Computed values

compound & system & functional & remark & result \\
\hline
C adatom on Al/Co-terminated CoAl(110) with 6.6 Al(CH3) per nm² preadsorbed & 0.91 nm² cell & rev-vdW-DF2 & - & net adsorbate charge (Bader partitioning of the electron density) -1.55 e; adsorption-induced work function change -0.13 eV; largest harmonic frequency of the adsorbed species 873 1/cm \\
CHOH adsorbed on Ru(0001) precovered with 5.9 CH3 per nm² & 1.02 nm² cell & rev-vdW-DF2 & an adsorbed state may be short-lived & net adsorbate charge (Bader partitioning of the electron density) -0.41 e; adsorption-induced work function change -0.07 eV; largest harmonic frequency of the adsorbed species 3517 1/cm \\
MoCl4 adsorbed on Mo(321) precovered with 10.8 O per nm² & 1.11 nm² cell & rev-vdW-DF2 & the layer rearranges into a higher form than its reference, and a lower one may exist; it may split as it lands & net adsorbate charge (Bader partitioning of the electron density) -0.98 e; adsorption-induced work function change 0.24 eV; largest harmonic frequency of the adsorbed species 365 1/cm \\
H2 on the bare GaN(10-10) surface & coverage 1.01 per nm², intact & r2SCAN+rVV10 & at best metastable, as a reacted form is lower in r2SCAN+rVV10 & Bader net charge on the adsorbed molecule or its fragments 0.01 e; shift in the local vacuum level above the surface upon adsorption -0.15 eV \\